Task: estimate the HSE06-D3(BJ)//r²SCAN+rVV10 with a ωB97M-V cluster correction result for the reaction Si-H* + AlMe3 → Si-AlMe2* + CH4 (ligand exchange on a hydrogen-ended surface) on Si(111) with all top-layer Si atoms singly H-terminated (1.15 nm² supercell) (remark: not checked against measurements).
Answer: adsorption energy before reaction (negative if bound) -0.49 eV, reaction energy (from the separated reactants to the separated products) -0.67 eV, reaction energy (from the separated reactants to the adsorbed products, before desorption) -0.85 eV and desorption energy of the gaseous product 0.19 eV

Task: estimate the ωB97M-V//r²SCAN+rVV10 with a CCSD(T) cluster correction result for the etch step (*O)SiF3 + CF2(g) → SiF3-CF2-*O (CF2 inserting into the Si-O back bond; once the site has reacted with 1 HF) on hydroxylated α-quartz SiO2(0001) with 9.7 geminal silanols per nm² (1.44 nm² surface cell) (remark: not checked against measurements).
Answer: adsorption energy before reaction (negative if bound) -0.35 eV and reaction energy (from the separated reactants to the product) -0.38 eV